Compound  System  Method  Remark  Result
4H-SiC (P63mc) with a substitutional B concentration of 1.3×10²¹/cm³ (2.78% of Si lattice sites)  r2SCAN cell dimensions of the dopant-free crystal, periodic neutral dopants, h site 4-fold coordinated by C, local point group 3m, spin-orbit effects excluded  r2SCAN  the same calculation in HSE06 missed its lab check; another form is close in energy, and other methods may prefer it  calculated energy gap change of the dopant-free host with an equal number of holes in a homogeneous neutralizing background 0.033 eV; optical effective mass m*<sub>opt</sub> of the dopant-free host with as many holes and a uniform neutralizing background 1.07 m₀; bare plasma frequency ω<sub>p</sub> of the pristine host at equal hole density in a uniform neutralising background 1.31 eV
F-43m SiGe host with boron incorporated at 3.7% of the germanium lattice positions (8.7×10²⁰ cm⁻³)  neutral dopants arranged periodically in an ordered alloy, fixed undoped r2SCAN cell, without spin-orbit interaction  r2SCAN  the same calculation in HSE06 missed its lab check  calculated energy gap change of the dopant-free host with an equal number of holes in a homogeneous neutralizing background 0.019 eV; optical effective mass m*<sub>opt</sub> of the dopant-free host with as many holes and a uniform neutralizing background 0.326 m₀; bare plasma frequency ω<sub>p</sub> of the pristine host at equal hole density in a uniform neutralising background 1.92 eV
F-43m GaAs host with tin incorporated at 3.7% of the gallium lattice positions (8.1×10²⁰ cm⁻³)  periodic charge-neutral doping, pristine r2SCAN lattice constants, SOC not included  TASK on r²SCAN geometries  the same calculation in HSE06 missed its lab check  calculated band gap change of the undoped host at the same electron concentration in a jellium background -0.015 eV
thallium-doped silicon (Fd-3m) with a substitutional dopant concentration of 7.7×10²⁰ cm⁻³ (1.56 at.%)  periodic charge-neutral doping, pristine r2SCAN lattice constants, SOC not included  LAK on r²SCAN geometries  the same calculation in HSE06 missed its lab check  calculated energy gap change of the dopant-free host with an equal number of holes in a homogeneous neutralizing background 0.016 eV; optical effective mass m*<sub>opt</sub> of the dopant-free host with as many holes and a uniform neutralizing background 0.382 m₀; bare plasma frequency ω<sub>p</sub> of the pristine host at equal hole density in a uniform neutralising background 1.67 eV